Calculated properties

RhCl(PF3)2* dissociation to Rh(PF3)2* + Cl* on Zn/Rh(111) with 15.9 Zn atoms/nm², 1.57 nm² surface supercell; harmonic transition-state theory on RPBE//rev-vdW-DF2 (remark: it may split as it lands; may be too fast, as any rise to the separated fragments isn't counted); lg(k_fwd/s⁻¹) at 200 °C 12.0; lg(k_fwd/s⁻¹) at 300 °C 12.1; lg(k_fwd/s⁻¹) at 400 °C 12.2
surface reaction cyclo[C(CHO)CHCHCHCH](ads) → cyclo[C(CO)CHCHCHCH](ads) + H(ads) on Ir(100); harmonic transition-state theory on optB88-vdW//rev-vdW-DF2 (remark: the same calculation in rev-vdW-DF2 missed its lab check on barriers); lg(k_fwd/s⁻¹) at 200 °C 6.2; lg(k_fwd/s⁻¹) at 300 °C 7.4; lg(k_fwd/s⁻¹) at 400 °C 8.2; log10 of the reverse rate constant in s⁻¹ at 300 °C, per site at unit coverages 4.4